Simulation summary

Formula; Symmetry; Case; Theory; Result
CaBaF2Cl2; P4mm, #99; +1.6% axial strain in the [001] direction; DFT (LDA); calculated electronic band gap 4.73 eV
Al7Ni; P-6m2, #187; +0.75% biaxial strain parallel to (0001); DFT (PBE); DOS within ~0.2 eV of E_F 0.390 states/eV per atom